First-principles data

The (110) surface of Mg4Au3Ga in P4/mmm (9.3 Å film) was studied in DFT (LDA) (remark: doubtful: it includes the strain energy of another functional's geometry), where its γ_surf equals 1.11 J/m2.

Within DFT (LDA), the (101) face of tetragonal ordered Hf2Sn0.5Ge0.5 in P4/mcc, tetragonal (t_film = 8.4 Å) (remark: doubtful: it includes the strain energy of another functional's geometry) is found to have a γ_surf of 2.07 J/m2.

Within DFT-PBEsol, the (110) face of tetragonal Sc3Co2Pd in P4/mmm, tetragonal (t_film = 6.7 Å) is found to have a γ_surf of 1.70 J/m2.

Within DFT-r2SCAN, the (100) face of orthorhombic FeIrB in Fdd2, orthorhombic (t_film = 8.4 Å) is found to have a γ_surf of 2.22 J/m2.

Within rev-vdW-DF2, the (11-20) face of trigonal K2PbSnAs2 in P3m1, trigonal (t_film = 8.4 Å) (remark: doubtful: it includes the strain energy of another functional's geometry) is found to have a γ_surf of 0.49 J/m2.

The (110) face of tetragonal Zr2Pd2AlSb in I-42d, tetragonal (t_film = 4.4 Å) was studied in HISS+SOC (remark: doubtful: it includes the strain energy of another functional's geometry), where its γ_surf equals 1.79 J/m2.

Within HSEsol, the (010) face of orthorhombic Ca2SnSe4 in Pbam, orthorhombic (t_film = 5.8 Å) (remark: doubtful: it includes the strain energy of another functional's geometry) is found to have a γ_surf of 0.65 J/m2.

Within DFT-HSE06, the (110) face of tetragonal Sc5Ir4Pd in P4/mmm, tetragonal (t_film = 6.7 Å) (remark: doubtful: it includes the strain energy of another functional's geometry) is found to have a γ_surf of 1.98 J/m2.

The (001) face of orthorhombic TiMo6 in Fmmm, orthorhombic (t_film = 15.4 Å) was studied in EAM (force field), where its γ_surf equals 2.13 J/m2.

Within DFT-PBEsol, the (101) face of tetragonal Nb3Si2 in P4/mbm, tetragonal (t_film = 9.3 Å) is found to have a γ_surf of 2.71 J/m2.

Within MACE-MPA-0 (machine-learned potential), the (101) face of tetragonal Cu2PS4 in I-42m, tetragonal (t_film = 13.8 Å) is found to have a γ_surf of 0.17 J/m2.

Within DFT-r2SCAN, the (100) face of tetragonal Sc2HfP2 in P4/mbm, tetragonal (t_film = 13.8 Å) is found to have a γ_surf of 1.98 J/m2.